1. Mg2SiTe4 (I-42m), Bi atom occupying a Si lattice site, substitution level 1/8: HSE06 theoretical widest DOS gap near the Fermi level E_F 1.302 eV, theoretical E_gap (HOMO-LUMO) 0.610 eV, total magnetic moment per cell 1 μ_B, maximum local spin moment 0.159 μ_B
2. yttrium fluoride (YF3) (P-3c1), neutral interstitial Li atom, 24-site supercell: LDA theoretical widest DOS gap near the Fermi level E_F 7.779 eV, theoretical E_gap (HOMO-LUMO) 0.000 eV